First-principles data

RbMnTe2 (space group I-4m2)
functional: GGA-PBE
magnetic moment: 1.00 μB/atom